First-principles data

IrTi5 (space group P4/mmm)
functional: PET-OMat-S (machine-learned potential)
C44: 75.67 GPa
νH: 0.316
longitudinal wave speed cL in a polycrystal: 5.165 km/s
isotropic aggregate VS: 2.678 km/s
elastic Debye temperature θD: 350.4 K

BaPt2Cu3 (space group P6/mmm)
functional: PET-OMat-S (machine-learned potential)
C44: 51.30 GPa
νH: 0.321
longitudinal wave speed cL in a polycrystal: 3.747 km/s
isotropic aggregate VS: 1.922 km/s
elastic Debye temperature θD: 242.8 K